r²SCAN run on Al4GaN3P2 (space group C2, no. 5) finished: average high-frequency dielectric constant = 6.598, long-wavelength index of refraction (isotropic average) = 2.569